Simulation summary

| Compound | Space group | Case | Method | Remark | Result |
|---|---|---|---|---|---|
| Co2O3 | I-4m2 | - | r2SCAN+U+rVV10 | - | shear modulus 20 GPa; modulus of elasticity in tension 56 GPa |
| Mg2Cr8Ir4Pd9Ag | P4/mmm | (001) surface | DFT (r2SCAN) | on the MgAg side of (001), C next to Ag, O to Ag and Mg | kinetic barrier to dissociative adsorption of CO2 gas with the r2SCAN meta-GGA 0.67 eV; r2SCAN energy of CO2 fragments coadsorbed on neighboring sites 0.48 eV; CO2 dissociation TS energy (r2SCAN) 0.67 eV |
| bismuth antimonide (BiSb) | R-3c | - | r2SCAN+rVV10 | - | volume per atom 35.4 Å3/atom |
| LiAcMgN2 (lithium actinium magnesium nitride) | P2/m | - | DFT (r2SCAN) | - | ΔHf -0.89 eV atom⁻¹ |